HSE06@PBE run on hydrogen bromide phase III (Cmc2_1), (001) in-plane biaxial strain of -2.4% finished: theoretical Eg (direct) = 5.799 eV
HSE06 run on MnRu4Sn3 (I4/mmm) finished: average volume per atom = 16 Å³ per atom
HSE06+D3 run on CO2 (P42/mnm), at 3 GPa finished: volume strain εV = -18.72 %
r2SCAN run on ordered Hg0.5Zn0.5SnSb2 (Aem2) finished: density = 6.162 g cm⁻³, average nearest-neighbor distance = 2.710 angstrom, lattice parameter a = 9.090 angstrom, cell length b = 9.084 angstrom, c lattice constant = 12.93 angstrom
PBEsol run on RhCo3Ni2Ga6 (I4/mmm), (110) in-plane biaxial strain of -1.5% (remark: doubtful: the cells may be in different spin or electronic states, so their differences needn't come from the stated change) finished: density of electronic states g(E) within roughly 0.4 eV on either side of the Fermi level = 0.591 states/eV per atom
r2SCAN run on Y6Sb5S (C2/m) finished: average volume per atom = 28 Å³ per atom
vdW-DF2 run on Sr6IrO (P-31m) finished: average volume per atom = 40 Å³ per atom
PBEsol+DMFT run on VMnPt4Al2 (P4mm), [100], [001] shear strain component = +2.25% finished: largest long-lived d-shell local moment in the paramagnetic state = 3.615 Bohr magnetons, largest instantaneous d-shell magnetic moment = 3.755 Bohr magnetons
r2SCAN run on FeCoNi3 (Imm2) finished: density of electronic states g(E) within roughly 0.2 eV on either side of the Fermi level = 0.656 states/eV per atom, spin polarization near EF = -58.32 %, largest local magnetic moment (spin contribution) = 3.016 Bohr magnetons
r2SCAN+rVV10 run on bismuth oxytelluride (I4/mmm), [100], [001] shear strain component = +3% (remark: doubtful: the gap is so narrow that the bands may be crossed or inverted) finished: theoretical Eg (direct) = 1.433 eV
HSE06 run on Bi2CN2O2 (P6_3/mmc) finished: theoretical band-gap energy = 2.8 eV
PBEsol run on La2FeAlO6 (P4/mmm) (remark: doubtful; without LO-TO splitting) finished: highest optical phonon frequency at Γ = 742 1/cm